First-principles data

Formula  Symmetry  Case  Functional  Remark  Result
Fe$_3$Al$_5$  No. 123  -  LDA  -  average DOS within approximately ±0.4 eV of the Fermi level 0.789 states/eV per atom
ordered YSc$_{1.5}$Ga$_{0.5}$N$_3$  No. 12  (100) slab, 20.6-Å-thick slab  vdW-DF2  doubtful: it includes the strain energy of another functional's geometry  surface energy γ 0.84 J/m2
CoPtNi$_2$  No. 119  (100) slab, 7.2-Å-thick slab  r²SCAN  -  surface energy γ 2.31 J/m2
Cu$_2$HgGeS$_3$Se  No. 8  (010) slab, 11.7-Å-thick slab  r²SCAN  -  surface energy γ 0.51 J/m2